First-principles data

Formula  Symmetry  measured  Functional  Calculated minimum vertical gap between the valence and conduction bands [eV]  Crystal density [g/cm³]  Energy above the lowest-energy combination of other phases [meV atom⁻¹]
antimonous chloride  P63/mmc, #194  SbCl3 (Pnma): density = 3.14 g/cm³ (288 to 298 K)  HSE06+D3  3.90  3.07  193